crystal & symmetry & method & calculated smallest direct gap [eV] \\
\hline
YAgS2O8 & Amm2 & PBEsol & 2.878 \\